Relaxed structures from a DFT study of the reaction Al(CH3)2Cl* → Al(CH3)2* + Cl* on Al-terminated RuAl(100) precovered with 5.6 Cl per nm²

They can include metastable forms and reference structures, such as a clean host or a free molecule. Learned potentials proposed many of the starting structures, and made any amorphous part.

A slab (Al48Cl6Ru36), relaxed in rev-vdW-DF2 with the first 48 atoms held:
90
Lattice="10.7907 0 0 -4.1503 9.9606 0 0 0 27.5" pbc="T T F"
Al 0 0 6
Al 4.15 0.83 6
Al 8.3 1.66 6
Al 1.66 2.49 6
Al 5.81 3.32 6
Al -0.83 4.15 6
Al 3.32 4.98 6
Al 7.471 5.81 6
Al 0.83 6.64 6
Al 4.98 7.471 6
Al -1.66 8.3 6
Al 2.49 9.131 6
Ru 2.075 0.415 7.496
Ru 6.225 1.245 7.496
Ru -0.415 2.075 7.496
Ru 3.735 2.905 7.496
Ru 7.886 3.735 7.496
Ru 1.245 4.565 7.496
Ru 5.395 5.395 7.496
Ru -1.245 6.225 7.496
Ru 2.905 7.056 7.496
Ru 7.055 7.886 7.496
Ru 0.415 8.716 7.496
Ru 4.565 9.546 7.496
Al 0 0 8.993
Al 4.15 0.83 8.993
Al 8.3 1.66 8.993
Al 1.66 2.49 8.993
Al 5.81 3.32 8.993
Al -0.83 4.15 8.993
Al 3.32 4.98 8.993
Al 7.471 5.81 8.993
Al 0.83 6.64 8.993
Al 4.98 7.471 8.993
Al -1.66 8.3 8.993
Al 2.49 9.131 8.993
Ru 2.075 0.415 10.489
Ru 6.225 1.245 10.489
Ru -0.415 2.075 10.489
Ru 3.735 2.905 10.489
Ru 7.886 3.735 10.489
Ru 1.245 4.565 10.489
Ru 5.395 5.395 10.489
Ru -1.245 6.225 10.489
Ru 2.905 7.056 10.489
Ru 7.055 7.886 10.489
Ru 0.415 8.716 10.489
Ru 4.565 9.546 10.489
Al 4.195 0.837 11.992
Al 8.255 1.667 11.975
Al 1.685 2.514 11.967
Al 5.773 3.306 11.994
Al -0.83 4.189 11.974
Al 3.324 4.95 11.993
Al 7.461 5.864 12.005
Al 0.804 6.598 11.995
Al 4.995 7.48 12.007
Al -1.659 8.259 11.996
Al 2.516 9.154 11.983
Al 6.644 9.929 11.96
Ru 2.096 0.405 13.41
Ru -0.427 2.079 13.402
Ru 7.86 3.787 13.447
Ru 2.877 7.049 13.476
Ru 0.469 8.668 13.481
Ru 4.606 9.601 13.503
Ru 6.236 1.215 13.63
Ru 3.705 2.851 13.608
Ru 1.214 4.522 13.56
Ru 5.4 5.43 13.566
Ru -1.264 6.218 13.603
Ru 7.057 7.926 13.613
Al 5.807 3.33 14.79
Al 3.3 4.979 14.787
Al 0.06 0.078 14.879
Al 4.137 0.732 14.915
Al 8.328 1.746 14.879
Al 1.596 2.416 14.894
Al -0.892 4.098 14.895
Al 4.93 7.535 14.92
Al -1.597 8.348 14.888
Al 2.588 9.089 14.911
Al 7.456 5.873 15.032
Al 0.818 6.572 14.992
Cl 0.841 1.249 16.831
Cl 8.864 2.938 16.824
Cl -0.542 9.482 16.845
Cl 3.816 8.355 16.874
Cl 0.919 6.202 17.142
Cl 7.208 6.049 17.189
